Relaxed structures from a DFT study of these cases:
- C on Ga's site with added H near the interface of Si3N4 on the polar faces of GaN
- C on Ga's site near the interface of Si3N4 on the polar faces of GaN

They can include metastable forms and reference structures, such as a clean host or a free molecule. Learned potentials proposed many of the starting structures, and made any amorphous part.

A periodic cell (CGa74H22N146Si50, charge +1, net moment 1 μB), relaxed in r2SCAN:
293
Lattice="11.4786 0 0 -0.4415 11.4701 0 -0.2932 -0.2245 23.9293" pbc="T T T"
H 7.172 10.3 0.016
N 10.152 1.232 0.436
N 0.026 6.62 0.54
N 9.177 4.398 0.685
N 1.681 0.436 0.834
N 6.984 1.964 0.806
N 3.834 2.709 0.84
N 0.756 3.56 0.833
N 6.125 4.976 0.766
N 2.163 8.849 0.813
N 10.527 9.632 0.752
N 4.296 11.088 0.784
N 3.052 5.768 0.884
N 8.282 7.347 0.912
N 5.251 8.074 0.887
N 7.395 10.399 0.997
Ga 8.731 2.496 1.238
Ga 0.393 1.676 1.343
Ga 1.775 7.025 1.346
Ga 10.116 7.831 1.298
Ga 0.835 10.179 1.339
Ga 9.21 10.971 1.27
Ga 6.516 0.273 1.445
Ga 3.369 0.898 1.445
Ga 5.682 3.17 1.404
Ga 10.942 4.865 1.405
Ga 4.751 6.257 1.404
Ga 2.574 4.071 1.456
Ga 7.837 5.551 1.452
Ga 6.984 8.61 1.544
Ga 3.909 9.336 1.48
N 0.347 1.738 3.329
N 8.786 2.501 3.266
N 10.956 4.82 3.33
N 1.682 7.083 3.346
N 10.084 7.838 3.267
N 0.81 10.121 3.322
N 9.2 10.94 3.256
N 6.521 0.194 3.403
N 3.467 0.94 3.404
N 5.645 3.257 3.373
N 2.562 3.988 3.405
N 7.867 5.542 3.378
N 4.813 6.314 3.384
N 3.899 9.361 3.407
N 6.985 8.609 3.455
Ga 3.024 5.791 3.944
Ga 10.515 9.645 3.88
Ga 1.672 0.446 3.957
Ga 10.08 1.23 3.963
Ga 7.005 1.992 3.952
Ga 3.895 2.724 4.024
Ga 0.793 3.504 3.985
Ga 9.2 4.258 3.974
Ga 6.096 5.024 4.017
Ga -0.078 6.596 3.958
Ga 8.333 7.331 3.988
Ga 2.109 8.864 3.982
Ga 7.446 10.424 3.981
Ga 5.214 8.081 4.053
Ga 4.336 11.153 4.051
N 10.514 9.645 5.822
N 1.675 0.447 5.949
N 10.088 1.211 5.939
N 7.004 1.979 5.931
N 9.206 4.265 5.935
N 3.016 5.788 5.926
N -0.11 6.58 5.922
N 8.324 7.347 5.943
N 7.451 10.407 5.945
N 3.896 2.728 5.983
N 0.797 3.513 5.952
N 6.11 5.03 5.968
N 5.199 8.099 6.001
N 2.1 8.864 5.953
N 4.338 11.15 6.007
Ga 1.667 7.048 6.44
Ga 10.082 7.912 6.505
Ga 0.755 10.139 6.536
Ga 9.229 10.886 6.535
Ga 6.565 0.2 6.595
Ga 3.432 0.95 6.617
Ga 0.369 1.731 6.603
Ga 8.762 2.476 6.579
Ga 5.672 3.234 6.59
Ga 2.572 4.008 6.586
Ga 10.965 4.792 6.574
Ga 7.884 5.555 6.556
Ga 4.777 6.293 6.591
Ga 6.982 8.627 6.565
Ga 3.859 9.376 6.605
H 2.649 7.647 8.265
N 8.807 2.446 8.536
N 5.68 3.227 8.544
N 2.581 3.989 8.548
N 11.016 4.916 8.53
N 7.931 5.61 8.497
N 4.783 6.289 8.546
N 1.809 7.085 8.472
N 10.186 8.228 8.484
N 6.967 8.632 8.513
N 9.461 10.659 8.529
N 6.609 0.157 8.562
N 3.4 0.904 8.579
N 0.379 1.76 8.578
N 3.752 9.346 8.569
N 0.436 10.072 8.552
C 10.511 9.654 8.802
Ga 9.234 4.301 9.122
Ga -0.091 6.748 9.147
Ga 8.354 7.433 9.129
Ga 10.139 1.139 9.212
Ga 7.019 1.967 9.193
Ga 3.898 2.712 9.22
Ga 0.826 3.553 9.245
Ga 6.158 5.027 9.156
Ga 3.063 5.704 9.249
Ga 5.196 8.092 9.164
Ga 7.529 10.35 9.217
Ga 4.335 11.128 9.185
Ga 1.613 0.452 9.309
Ga 1.946 9.078 9.379
N 9.219 4.356 11.034
N -0.048 6.708 11.035
N 8.396 7.42 11.026
N 10.071 1.244 11.126
N 7.008 1.975 11.15
N 6.163 5.007 11.097
N 5.252 8.068 11.085
N 4.304 11.103 11.11
N 3.909 2.771 11.164
N 0.831 3.56 11.223
N 3.011 5.819 11.161
N 2.123 8.89 11.246
N 7.474 10.412 11.163
N 1.725 0.443 11.256
Ga 10.971 4.917 11.639
Ga 6.508 0.167 11.723
Ga 8.794 2.573 11.691
Ga 7.904 5.653 11.704
Ga 4.818 6.265 11.72
Ga 7.024 8.606 11.717
N 10.589 9.833 11.691
Ga 0.354 1.728 11.846
Ga 5.685 3.232 11.775
Ga 1.681 7.079 11.844
Ga 10.126 8.023 11.781
Ga 3.945 9.307 11.787
Ga 3.497 0.973 11.857
Ga 2.608 4.054 11.943
Ga 9.179 11.008 11.951
Ga 0.891 10.157 12.161
H 3.713 1.105 13.43
H 0.236 1.544 13.381
N 8.963 2.941 13.543
N 6.118 0.015 13.552
N 10.819 5.188 13.569
N 8.081 5.754 13.618
N 5.019 6.101 13.605
N 6.999 8.263 13.592
N 9.998 7.758 13.665
N 2.958 4.275 13.804
N 1.412 7.138 13.752
N 4.077 8.68 13.755
N 5.586 3.139 13.857
N 9.024 0.015 13.972
H 0.003 4.507 13.974
N 1.636 9.832 14.025
H 6.558 3.391 14.08
Si 9.166 4.564 14.069
Si 8.41 7.392 14.165
Si 5.51 7.606 14.205
H 4.277 9.613 14.152
Si -0.206 6.817 14.287
Si 4.566 4.646 14.363
H 0.463 2.648 14.469
Si 2.403 8.336 14.514
H 9.327 10.975 14.499
Si 5.617 1.339 14.596
Si 6.966 11.186 14.641
Si 8.843 1.72 14.727
N 0.562 3.399 15.157
N 7.258 1.39 15.301
Si 2.184 3.901 15.278
Si 0.914 10.596 15.296
N 1.523 0.807 15.522
N 9.222 4.329 15.736
N 10.684 10.634 15.697
N 3.383 2.733 15.848
N 4.665 0.454 15.908
N 10.105 1.838 15.921
N 5.701 7.644 15.913
N 8.469 7.838 15.87
N 6.593 10.168 15.933
N -0.372 6.772 16.032
N 4.721 4.827 16.091
Si 10.626 3.459 16.18
N 2.814 8.029 16.193
Si -0.101 0.797 16.298
Si 3.029 1.173 16.286
H 9.042 5.112 16.35
N 1.964 5.248 16.406
Si 7.047 8.581 16.452
Si 9.814 7.572 16.907
Si 4.388 7.919 16.918
N 1.299 10.028 16.934
Si 5.277 10.857 16.929
Si 4.55 3.334 16.989
H 6.435 2.056 17.077
Si 3.46 5.387 17.211
Si 0.512 5.74 17.169
Si -0.359 10.19 17.32
N 4.258 9.569 17.544
N 11.08 4.2 17.624
Si 2.522 9.159 17.626
N 5.705 2.353 17.73
H 6.817 6.036 17.844
N 2.605 1.345 17.934
N -0.142 0.311 18.019
N 10.308 8.903 17.952
N 9.405 6.423 18.098
N 4.081 6.686 18.114
N 6.861 0.111 18.181
N 3.506 3.993 18.203
N 7.09 8.758 18.162
H 2.056 0.603 18.342
N 0.615 6.736 18.604
H 8.745 2.13 18.656
Si 7.932 5.981 18.801
Si 2.678 2.724 18.94
Si 7.377 10.35 18.89
N 9.641 2.195 19.132
Si 10.065 3.875 19.061
Si 5.922 1.263 19.16
N 8.358 4.416 19.343
Si 10.362 0.675 19.427
Si 10.573 6.5 19.382
N 2.12 8.836 19.355
N 8.983 10.659 19.515
Si 6.506 8.115 19.727
Si 10.115 9.284 19.656
Si 4.285 6.266 19.837
N 4.982 -0.076 19.961
N 1.301 3.017 19.966
Si 1.615 7.256 19.956
N 3.813 2.293 20.131
N 10.932 4.965 20.087
N 5.434 4.891 20.18
N 2.574 5.847 20.284
N 7.503 6.851 20.255
N 9.907 7.758 20.33
N 4.9 7.913 20.286
N 6.643 9.744 20.327
N 6.404 2.462 20.38
Si 7.117 4.027 20.44
N 2.147 0.307 20.514
Si 1.132 4.642 20.615
N -0.023 9.877 20.611
Si 1.722 10.053 20.595
Si 3.779 0.732 20.799
Si 4.899 3.356 20.762
Si 4.785 9.724 20.812
N 10.992 0.928 21.141
Si 1.134 1.587 21.054
H -0.383 10.694 21.122
Si 8.697 7.364 21.475
H 0.172 8.225 21.532
N 0.712 7.36 21.575
N 3.141 9.865 21.691
Si 7.266 10.086 21.922
N 8.364 0.28 22.144
N 7.362 4.294 22.18
N 0.781 4.821 22.327
N 8.21 8.738 22.331
N 4.516 3.631 22.421
N 9.547 6.018 22.369
N 5.535 10.139 22.416
H 7.557 0.825 22.47
N 4.079 0.932 22.478
Si 9.802 1.257 22.488
N 1.675 2.291 22.54
N 10.119 3.03 22.519
H 5.494 6.119 22.572
Si -0.162 6.226 22.642
Si 8.967 4.39 22.834
Si 5.785 4.718 22.94
Si 3.426 2.399 23.044
Si 0.38 3.344 23.037
Si 4.052 10.82 22.959
H 1.941 8.614 23.72
H 10.155 9.39 23.66
H 7.918 7.273 23.83
H 4.996 7.904 23.796

A periodic cell (CGa74H22N146Si50, charge +1, net moment 1 μB), relaxed in r2SCAN:
293
Lattice="11.4786 0 0 -0.4415 11.4701 0 -0.2932 -0.2245 23.9293" pbc="T T T"
H 7.153 10.311 0.014
N 10.149 1.24 0.432
N 0.027 6.631 0.536
N 9.175 4.408 0.681
N 1.678 0.444 0.842
N 6.977 1.972 0.803
N 3.831 2.718 0.839
N 0.754 3.572 0.834
N 6.121 4.984 0.765
N 2.163 8.86 0.812
N 10.527 9.639 0.75
N 4.294 11.097 0.785
N 3.051 5.781 0.868
N 8.284 7.356 0.912
N 5.249 8.082 0.889
N 7.389 10.408 0.993
Ga 8.724 2.508 1.229
Ga 0.389 1.687 1.339
Ga 1.776 7.035 1.346
Ga 10.118 7.838 1.303
Ga 0.834 10.186 1.341
Ga 9.207 10.975 1.258
Ga 6.513 0.282 1.447
Ga 3.368 0.908 1.446
Ga 5.678 3.18 1.406
Ga 10.939 4.883 1.4
Ga 4.747 6.266 1.407
Ga 2.577 4.088 1.453
Ga 7.834 5.561 1.45
Ga 6.984 8.618 1.542
Ga 3.907 9.345 1.485
N 9.196 10.944 3.246
N 0.34 1.755 3.328
N 8.775 2.518 3.256
N 10.949 4.846 3.323
N 1.685 7.098 3.34
N 10.087 7.846 3.271
N 0.81 10.129 3.324
N 6.517 0.205 3.406
N 3.463 0.953 3.406
N 5.637 3.266 3.376
N 2.566 4.009 3.402
N 7.861 5.553 3.376
N 4.807 6.324 3.385
N 3.899 9.372 3.411
N 6.987 8.618 3.452
Ga 1.667 0.456 3.943
Ga 10.061 1.239 3.931
Ga 10.513 9.653 3.88
Ga 6.998 2.005 3.952
Ga 3.886 2.736 4.029
Ga 0.79 3.537 3.957
Ga 9.197 4.274 3.969
Ga 6.09 5.034 4.018
Ga 3.017 5.815 3.966
Ga -0.064 6.616 3.979
Ga 8.336 7.339 3.988
Ga 5.216 8.09 4.05
Ga 2.11 8.87 3.996
Ga 7.443 10.432 3.977
Ga 4.332 11.163 4.056
N 10.512 9.655 5.823
N 1.649 0.473 5.947
N 10.052 1.218 5.906
N 6.993 1.991 5.933
N 0.791 3.559 5.917
N 9.203 4.276 5.93
N 3.011 5.816 5.941
N -0.08 6.61 5.936
N 8.33 7.351 5.942
N 7.448 10.416 5.944
N 3.878 2.732 5.997
N 6.104 5.033 5.969
N 5.209 8.107 5.993
N 2.108 8.894 5.961
N 4.329 11.166 6.014
Ga 0.318 1.781 6.466
Ga 10.092 7.915 6.511
Ga 0.754 10.154 6.534
Ga 9.226 10.891 6.526
Ga 6.561 0.209 6.593
Ga 3.411 0.949 6.619
Ga 8.75 2.491 6.574
Ga 5.658 3.241 6.595
Ga 2.564 4.036 6.585
Ga 10.958 4.83 6.568
Ga 7.876 5.561 6.556
Ga 4.775 6.306 6.593
Ga 1.7 7.096 6.57
Ga 6.989 8.631 6.561
Ga 3.871 9.376 6.609
H 1.33 1.625 8.463
N 0.343 1.903 8.476
N 8.83 2.422 8.534
N 10.958 4.923 8.524
N 7.914 5.602 8.498
N 4.789 6.294 8.541
N 1.708 7.079 8.518
N 10.17 8.233 8.489
N 6.986 8.635 8.508
N 9.48 10.672 8.527
N 6.612 0.163 8.562
N 3.337 0.879 8.608
N 5.663 3.212 8.552
N 2.57 4.018 8.551
N 3.821 9.362 8.558
N 0.451 10.029 8.55
C 10.517 9.638 8.799
Ga 9.213 4.295 9.123
Ga -0.079 6.74 9.149
Ga 8.362 7.429 9.128
Ga 5.217 8.089 9.149
Ga 10.157 1.107 9.209
Ga 7.024 1.965 9.194
Ga 3.869 2.726 9.238
Ga 6.138 5.025 9.156
Ga 3.024 5.801 9.203
Ga 7.534 10.349 9.214
Ga 4.356 11.12 9.189
Ga 0.802 3.684 9.255
Ga 2.076 8.796 9.26
Ga 1.771 0.049 9.499
N 9.209 4.348 11.037
N 8.389 7.412 11.027
N 10.094 1.239 11.114
N 6.157 5.001 11.098
N 3.008 5.823 11.143
N -0.07 6.697 11.053
N 5.259 8.066 11.076
N 4.306 11.105 11.117
N 7.014 1.97 11.15
N 3.904 2.764 11.177
N 0.827 3.568 11.218
N 2.133 8.872 11.199
N 7.485 10.411 11.161
N 1.741 0.411 11.34
Ga 6.518 0.162 11.725
Ga 8.8 2.566 11.689
Ga 10.953 4.921 11.653
Ga 7.895 5.647 11.706
Ga 4.81 6.264 11.71
Ga 7.024 8.602 11.715
N 10.597 9.82 11.684
Ga 0.361 1.739 11.842
Ga 5.689 3.231 11.776
Ga 1.673 7.072 11.835
Ga 10.119 8.009 11.779
Ga 3.939 9.293 11.77
Ga 3.528 0.975 11.897
Ga 2.611 4.072 11.934
Ga 9.191 10.998 11.953
Ga 0.899 10.089 12.187
H 0.251 1.565 13.376
H 3.737 1.113 13.465
N 8.97 2.935 13.54
N 6.125 0.013 13.552
N 10.813 5.182 13.58
N 8.079 5.75 13.621
N 5.019 6.099 13.599
N 7 8.262 13.591
N 1.41 7.132 13.75
N 9.996 7.758 13.667
N 4.077 8.672 13.749
N 2.957 4.274 13.801
N 5.59 3.137 13.858
N 9.031 0.011 13.969
H -0.001 4.503 13.985
N 1.642 9.816 14.03
H 6.56 3.393 14.082
Si 9.162 4.558 14.073
H 4.274 9.606 14.142
Si 8.409 7.389 14.166
Si 5.511 7.603 14.2
Si -0.209 6.816 14.287
Si 4.566 4.647 14.36
H 0.466 2.649 14.472
Si 2.409 8.319 14.515
H 9.333 10.972 14.499
Si 5.623 1.337 14.597
Si 6.972 11.183 14.641
Si 8.848 1.717 14.727
N 0.565 3.396 15.162
N 7.264 1.386 15.301
Si 2.186 3.902 15.277
Si 0.92 10.59 15.297
N 1.53 0.801 15.516
N 9.217 4.318 15.74
N 10.689 10.631 15.694
N 3.385 2.733 15.846
N 4.669 0.454 15.908
N 10.111 1.833 15.919
N 5.702 7.643 15.909
N 8.469 7.835 15.871
N 6.597 10.167 15.933
N -0.373 6.772 16.033
N 4.72 4.828 16.089
Si 10.627 3.456 16.183
N 2.818 8.023 16.194
Si -0.094 0.795 16.295
Si 3.033 1.173 16.284
H 9.034 5.101 16.354
N 1.965 5.248 16.406
Si 7.048 8.579 16.452
Si 9.813 7.571 16.907
Si 4.392 7.918 16.917
N 1.303 10.025 16.933
Si 5.28 10.857 16.928
Si 4.551 3.336 16.987
H 6.438 2.058 17.077
Si 3.461 5.389 17.21
Si 0.513 5.74 17.17
Si -0.356 10.188 17.319
N 4.26 9.569 17.541
N 11.081 4.201 17.624
Si 2.526 9.156 17.626
N 5.706 2.356 17.729
H 6.818 6.037 17.844
N 2.605 1.347 17.931
N -0.139 0.31 18.016
N 10.308 8.903 17.95
N 9.405 6.423 18.099
N 4.084 6.687 18.114
N 6.861 0.112 18.181
N 3.507 3.995 18.201
N 7.089 8.759 18.162
H 2.061 0.604 18.342
N 0.616 6.737 18.603
H 8.744 2.132 18.657
Si 7.933 5.983 18.802
Si 2.679 2.725 18.939
Si 7.377 10.352 18.89
N 9.643 2.196 19.128
Si 10.065 3.877 19.061
Si 5.921 1.266 19.16
N 8.359 4.417 19.345
Si 10.363 0.677 19.424
Si 10.574 6.502 19.382
N 2.122 8.837 19.355
N 8.984 10.661 19.512
Si 6.506 8.117 19.728
Si 10.115 9.286 19.653
Si 4.286 6.267 19.838
N 4.982 -0.074 19.961
N 1.303 3.019 19.965
Si 1.615 7.258 19.955
N 3.815 2.294 20.128
N 10.933 4.967 20.086
N 5.435 4.893 20.179
N 2.575 5.849 20.282
N 7.503 6.853 20.255
N 9.907 7.761 20.329
N 4.9 7.915 20.287
N 6.643 9.746 20.327
N 6.404 2.463 20.38
Si 7.117 4.03 20.44
N 2.146 0.311 20.513
Si 1.133 4.645 20.614
N -0.023 9.881 20.607
Si 1.723 10.056 20.594
Si 3.779 0.734 20.799
Si 4.899 3.359 20.762
Si 4.785 9.727 20.812
N 10.991 0.932 21.138
Si 1.133 1.591 21.053
H -0.382 10.697 21.119
Si 8.697 7.368 21.474
H 0.173 8.23 21.528
N 0.713 7.364 21.572
N 3.142 9.87 21.69
Si 7.267 10.09 21.922
N 8.364 0.285 22.141
N 7.36 4.299 22.18
N 0.781 4.827 22.325
N 8.212 8.743 22.33
N 4.514 3.635 22.419
N 9.547 6.023 22.367
N 5.535 10.144 22.416
H 7.556 0.831 22.461
N 4.078 0.937 22.478
Si 9.801 1.263 22.484
N 1.673 2.296 22.54
N 10.118 3.036 22.517
H 5.492 6.124 22.569
Si -0.161 6.233 22.641
Si 8.966 4.397 22.831
Si 5.782 4.724 22.94
Si 3.425 2.404 23.044
Si 0.379 3.351 23.037
Si 4.051 10.826 22.96
H 1.943 8.626 23.719
H 10.16 9.392 23.658
H 7.924 7.284 23.83
H 4.99 7.911 23.798

A periodic cell (CGa74H22N146Si50, charge +2), relaxed in HSE06:
293
Lattice="11.4786 0 0 -0.4415 11.4701 0 -0.2932 -0.2245 23.9293" pbc="T T T"
H 7.186 10.297 0.019
N 10.158 1.235 0.437
N 0.028 6.624 0.534
N 9.183 4.403 0.684
N 6.991 1.967 0.832
N 3.838 2.713 0.838
N 0.76 3.565 0.832
N 6.128 4.98 0.762
N 2.168 8.853 0.821
N 10.532 9.633 0.773
N 4.302 11.089 0.778
N 1.686 0.438 0.87
N 3.054 5.771 0.899
N 8.293 7.351 0.92
N 5.259 8.075 0.897
N 7.401 10.399 1.001
Ga 8.739 2.501 1.234
Ga 0.397 1.685 1.341
Ga 1.777 7.027 1.345
Ga 10.126 7.827 1.307
Ga 9.214 10.975 1.269
Ga 6.521 0.271 1.442
Ga 3.382 0.903 1.441
Ga 5.685 3.176 1.402
Ga 10.949 4.872 1.402
Ga 7.841 5.554 1.446
Ga 4.755 6.258 1.408
Ga 0.842 10.179 1.35
Ga 2.578 4.074 1.458
Ga 6.992 8.611 1.547
Ga 3.915 9.338 1.481
N 0.35 1.744 3.336
N 8.794 2.505 3.272
N 10.964 4.828 3.335
N 1.689 7.086 3.348
N 10.096 7.831 3.285
N 0.819 10.12 3.341
N 9.205 10.942 3.268
N 6.527 0.193 3.406
N 3.477 0.945 3.407
N 5.649 3.259 3.375
N 2.567 3.994 3.411
N 7.872 5.543 3.378
N 4.816 6.314 3.389
N 3.906 9.363 3.41
N 6.996 8.609 3.462
Ga 1.681 0.454 3.938
Ga 7.009 1.995 3.941
Ga 10.52 9.641 3.862
Ga 10.087 1.238 3.957
Ga 3.9 2.73 4.022
Ga 0.799 3.511 3.985
Ga 9.209 4.263 3.97
Ga 6.099 5.024 4.014
Ga 3.024 5.799 3.957
Ga -0.053 6.595 3.981
Ga 8.34 7.326 3.983
Ga 5.22 8.079 4.047
Ga 2.122 8.855 3.986
Ga 7.447 10.424 3.973
Ga 4.342 11.154 4.05
N 10.518 9.638 5.824
N 7.01 1.978 5.93
N 9.214 4.265 5.936
N 3.017 5.803 5.938
N 1.679 0.45 5.955
N 10.096 1.209 5.954
N 3.898 2.731 5.984
N 0.802 3.514 5.953
N 6.117 5.029 5.967
N -0.072 6.588 5.957
N 8.336 7.344 5.955
N 5.212 8.097 5.993
N 2.116 8.874 5.963
N 7.459 10.405 5.956
N 4.348 11.153 6.007
Ga 10.098 7.888 6.46
Ga 0.775 10.14 6.464
Ga 9.229 10.889 6.474
Ga 6.567 0.205 6.593
Ga 3.445 0.953 6.611
Ga 0.38 1.739 6.6
Ga 8.762 2.479 6.575
Ga 5.674 3.235 6.583
Ga 2.577 4.021 6.586
Ga 10.973 4.791 6.578
Ga 7.885 5.543 6.553
Ga 4.779 6.293 6.587
Ga 1.716 7.077 6.57
Ga 6.985 8.621 6.556
Ga 3.88 9.373 6.606
N 8.801 2.429 8.538
N 5.679 3.219 8.54
N 2.578 4.015 8.548
N 10.984 4.865 8.535
N 7.925 5.601 8.497
N 4.788 6.285 8.537
N 1.719 7.089 8.517
N 10.188 8.274 8.519
N 6.968 8.627 8.507
N 6.616 0.153 8.565
N 3.4 0.906 8.575
N 0.39 1.746 8.58
N 3.805 9.361 8.553
C 10.525 9.633 8.615
N 0.393 10.024 8.585
N 9.51 10.609 8.565
Ga 9.221 4.288 9.122
Ga -0.031 6.673 9.136
Ga 8.322 7.416 9.115
Ga 5.189 8.08 9.139
Ga 10.151 1.172 9.208
Ga 7.01 1.961 9.191
Ga 3.888 2.732 9.209
Ga 0.835 3.55 9.237
Ga 6.138 5.02 9.151
Ga 3.021 5.79 9.2
Ga 2.051 8.833 9.243
Ga 7.494 10.331 9.219
Ga 4.328 11.123 9.18
Ga 1.631 0.435 9.285
H 10.685 10.071 10.708
N 9.208 4.34 11.036
N -0.075 6.68 11.038
N 8.38 7.406 11.011
N 10.062 1.209 11.128
N 7 1.964 11.149
N 6.152 4.992 11.095
N 3 5.817 11.14
N 5.249 8.052 11.067
N 4.295 11.089 11.106
N 1.703 0.402 11.233
N 3.898 2.758 11.156
N 0.826 3.539 11.221
N 2.118 8.864 11.182
N 7.468 10.401 11.171
Ga 10.962 4.887 11.645
Ga 6.482 0.166 11.724
Ga 8.78 2.567 11.688
Ga 7.885 5.63 11.703
Ga 4.802 6.251 11.71
Ga 7.003 8.586 11.714
N 10.573 9.814 11.686
Ga 3.489 0.963 11.84
Ga 0.358 1.716 11.841
Ga 5.67 3.22 11.773
Ga 1.674 7.065 11.829
Ga 10.096 7.918 11.778
Ga 3.935 9.281 11.751
Ga 2.609 4.058 11.928
Ga 9.084 11.057 12.043
Ga 1 10.135 12.166
H 3.646 1.069 13.417
H 0.237 1.499 13.377
N 8.967 2.941 13.536
N 6.127 0.045 13.558
N 10.814 5.196 13.572
N 8.094 5.762 13.611
N 5.023 6.091 13.597
N 6.99 8.259 13.585
N 1.396 7.151 13.738
N 9.992 7.793 13.653
N 4.064 8.671 13.734
N 2.953 4.282 13.795
N 5.58 3.129 13.864
N 9.036 0.005 13.982
H -0.002 4.525 13.994
N 1.618 9.828 14.011
H 6.548 3.391 14.079
Si 9.171 4.566 14.065
H 4.269 9.601 14.128
Si 8.399 7.397 14.166
Si 5.5 7.597 14.198
Si -0.215 6.827 14.283
Si 4.555 4.644 14.365
H 0.471 2.647 14.477
Si 2.402 8.328 14.507
H 9.335 10.987 14.548
Si 5.632 1.359 14.617
Si 8.85 1.744 14.741
Si 6.961 11.198 14.652
N 0.564 3.407 15.149
N 7.276 1.393 15.312
Si 2.185 3.915 15.275
Si 0.915 10.603 15.294
N 1.532 0.81 15.52
N 9.219 4.317 15.728
N 10.686 10.649 15.685
N 3.383 2.746 15.839
N 4.672 0.474 15.904
N 10.122 1.843 15.914
N 5.695 7.651 15.902
N 8.463 7.843 15.863
N 6.592 10.174 15.931
N -0.387 6.777 16.02
N 4.707 4.835 16.09
Si 10.633 3.466 16.177
N 2.813 8.035 16.18
Si -0.086 0.806 16.301
Si 3.036 1.188 16.284
H 9.025 5.088 16.351
N 1.954 5.258 16.402
Si 7.039 8.586 16.448
Si 9.805 7.574 16.907
Si 4.386 7.927 16.911
N 1.291 10.021 16.915
Si 5.276 10.868 16.932
Si 4.541 3.344 16.991
H 6.429 2.063 17.087
Si 3.448 5.397 17.209
Si 0.499 5.748 17.165
Si -0.365 10.194 17.312
N 4.248 9.578 17.523
N 11.076 4.214 17.617
Si 2.518 9.16 17.616
N 5.69 2.356 17.728
H 6.815 6.047 17.848
N 2.6 1.361 17.925
N 10.298 8.909 17.939
N -0.138 0.312 18.011
N 9.405 6.423 18.095
N 4.072 6.698 18.106
N 6.844 0.119 18.179
N 3.501 4.005 18.203
N 7.082 8.768 18.156
H 2.062 0.615 18.339
N 0.608 6.749 18.591
H 8.731 2.147 18.714
Si 7.934 5.988 18.805
Si 2.684 2.729 18.943
Si 7.369 10.361 18.884
N 9.658 2.208 19.121
Si 10.068 3.889 19.058
Si 5.899 1.276 19.162
N 8.362 4.424 19.347
N 2.119 8.842 19.342
Si 10.367 0.683 19.424
Si 10.573 6.511 19.38
N 8.981 10.671 19.498
Si 10.109 9.294 19.643
Si 6.505 8.121 19.722
Si 4.283 6.274 19.83
Si 1.609 7.262 19.942
N 4.983 -0.077 19.959
N 1.315 3.028 19.971
N 3.834 2.283 20.114
N 10.941 4.976 20.08
N 5.432 4.899 20.184
N 2.57 5.857 20.272
N 7.501 6.857 20.253
N 9.899 7.771 20.321
N 4.899 7.922 20.274
N 6.645 9.749 20.321
N 6.407 2.475 20.373
Si 7.115 4.043 20.44
N 2.145 0.316 20.503
Si 1.138 4.656 20.612
N -0.022 9.887 20.586
Si 1.723 10.06 20.579
Si 3.778 0.725 20.801
Si 4.904 3.358 20.761
Si 4.787 9.733 20.804
N 10.997 0.934 21.138
Si 1.138 1.597 21.051
H -0.379 10.7 21.101
Si 8.694 7.371 21.47
H 0.154 8.22 21.499
N 0.7 7.36 21.55
N 3.144 9.883 21.674
Si 7.269 10.088 21.916
N 8.375 0.277 22.146
N 7.364 4.301 22.179
N 0.782 4.826 22.323
N 8.206 8.739 22.331
H 7.564 0.831 22.438
N 4.517 3.629 22.417
N 9.546 6.023 22.363
N 5.537 10.143 22.407
N 4.075 0.935 22.477
Si 9.809 1.259 22.488
N 1.676 2.296 22.54
N 10.122 3.032 22.523
H 5.486 6.119 22.569
Si -0.166 6.228 22.629
Si 8.97 4.394 22.832
Si 5.785 4.72 22.934
Si 3.427 2.402 23.041
Si 0.381 3.349 23.034
Si 4.056 10.824 22.951
H 1.941 8.623 23.73
H 10.164 9.388 23.682
H 7.938 7.284 23.84
H 5.006 7.903 23.808
